## RhSi2O(PO4)3 (P321)
r2SCAN meta-GGA results
calculated band gap Eg: 2.7 eV

## Ti3Mn3Ge2Si (P-62m)
r2SCAN meta-GGA results
calculated band gap Eg: 0.0 eV

## YCu2Zn10 (Fmmm)
r2SCAN meta-GGA results
calculated band gap Eg: 0.0 eV

## HfSnF6 (Fm-3m)
HSE06 hybrid DFT results
calculated band gap Eg: 5.8 eV

## Ta3Sb2S6 (P63/mcm)
HSE06 hybrid DFT results
calculated band gap Eg: 0.0 eV

## BaYF5 (C2/c)
HSE06 hybrid DFT results
calculated band gap Eg: 9.6 eV

## Sr2FeGe2O7 (P21212)
HSE06 hybrid DFT results
calculated band gap Eg: 2.0 eV

## Mg3RhIn3Ge2 (P-62m)
HSE06 hybrid DFT results
calculated band gap Eg: 0.0 eV

## Ca2Fe(BO3)2 (C2/m)
HSE06 hybrid DFT results
calculated band gap Eg: 3.8 eV

## Ba2IrN (P4/mmm)
HSE06 hybrid DFT results
calculated band gap Eg: 0.0 eV

## Ag3ZrBr7 (Cm)
HSE06 hybrid DFT results
calculated band gap Eg: 3.0 eV

## manganese mononitride (P6_3/mmc)
HSE06 hybrid DFT results
calculated band gap Eg: 0.0 eV

## RbInO (C2/m)
HSE06 hybrid DFT results
calculated band gap Eg: 1.1 eV

## Zr5TiAl3 (P6_3/mcm)
r2SCAN meta-GGA results
calculated band gap Eg: 0.0 eV

## Li2V(CO3)2 (P21/c)
HSE06 hybrid DFT results
calculated band gap Eg: 4.1 eV

## ordered Cs0.5Na0.5GaH4 (R-3)
HSE06 hybrid DFT results
calculated band gap Eg: 6.2 eV